DFT (LDA) predicts that rhombohedral Cu2 Sb1 Sn1 (space group R3̄m) (remark: doubtful: it includes the strain energy of another functional's geometry) has a ΔHf of 0.27 eV per atom.
DFT-PBEsol predicts that monoclinic ordered Zn₀.₇₅Cd₀.₂₅Se₀.₂₅S₀.₅Te₀.₂₅ (space group Cm) has an electron band mass of 0.12 m₀.
BEEF-vdW predicts that NiAgIn4 (space group P4/mmm) (remark: without LO-TO splitting) has a top zone-centre optical mode of 160 cm⁻¹.
DFT (r2SCAN) predicts that cubic Li1 Ru1 Sb1 Zr1 (space group F4̄3m) has a ΔHf of -0.72 eV per atom.
TM predicts that trigonal Cd2 Pb1 S1 Se2 (space group P3̄m1) has a V/N of 23.6 Å^3/atom.
PET-OMAD-S (machine-learned potential) predicts that Ti2VMoN2 (space group Imm2) has a modulus of rigidity (Hill average) of 90.41 GPa, a Young's modulus E in the Hill approximation of 235.4 GPa, a Poisson's ratio (Voigt–Reuss–Hill average) of 0.302, a longitudinal sound speed in the polycrystalline material of 7.037 km/s, a vt (polycrystal) of 3.748 km/s and a ΘD (elastic) of 550.1 K.
vdW-DF3-opt1 gives Zr4SnPN2 (space group P-6m2) a calculated VBM–CBM gap of 0.00 eV.
DD-PBE0 gives orthorhombic As1 Ca2 F1 (space group Pmmn) (fixed Ca₂PF cell) a calculated min. direct gap of 1.893 eV.
MACE-MPA-0 (machine-learned potential) gives hexagonal Al3 Ni1 Pd1 Pt1 Zr3 (space group P6̄) a V/N of 17.3 Å^3/atom.
SevenNet-0 (machine-learned potential) gives cubic cobalt digermanide (CoGe₂) (space group Fm3̄m) a V/N of 15.2 Å^3/atom.
WC predicts that rhombohedral Al1 In1 O3 (space group R3m) has an electron band mass of 0.26 m₀.
PET-OMat-S (machine-learned potential) gives trigonal C4 Mo1 Si2 Ti1 (space group P3m1) (16 GPa) a lowest q = 0 optical phonon frequency ν_opt (minus sign if imaginary) of 66.76 cm⁻¹.